Simulation summary

With HSE06 hybrid DFT, we obtain for the Mo_i defect in wurtzite beryllium oxide (remark: a lower state may be missing; less sure for a partly filled d or f shell; the host's gap may be too narrow; this method missed its lab check) a transition level above valence band (0/-2) of 8.13 eV, a transition level below conduction band (0/-2) of 1.43 eV, a transition level above valence band (-2/-4) of 8.16 eV and a transition level below conduction band (-2/-4) of 1.40 eV.
Calculations on hexagonal Zr5Ir3 [P6_3/mcm, hexagonal] (r2SCAN lattice parameters and atomic positions) with LAK + Boltzmann transport with a constant mean free path (remark: not checked against measurements) yield a transverse orbital magnetoresistance Δρ/ρ (averaged over three axes, with field times mean free path at 100 T nm) of 5.3 %, a transverse orbital magnetoresistance Δρ/ρ (averaged over three axes, with field times mean free path at 1000 T nm) of 97 %, a longitudinal orbital magnetoresistance Δρ/ρ (averaged over three axes, with field times mean free path at 100 T nm) of 2.7 % and a longitudinal orbital magnetoresistance Δρ/ρ (averaged over three axes, with field times mean free path at 1000 T nm) of 32 %.